U₂MgCs₂Se₆ (C2/m); r²SCAN+rVV10; U 6d partial density of states at the Fermi level per eV per U atom 0.056; U 5f partial density of states at the Fermi level per eV per U atom 1.04; Se 4p partial density of states at the Fermi level per eV per Se atom 0.047
FeV2O6 (P21/c); r²SCAN+U; CBM effective mass 12.00 m₀
AuCuTiHf (P4mm); r2SCAN; Re(ε) at 633 nm 12; dielectric loss factor ε″ at 633 nm wavelength 28
GaLi₂Rb₃F₉ (P3̄m1); r2SCAN; Re(ε) at 633 nm 1.6; dielectric loss factor ε″ at 633 nm wavelength 0.04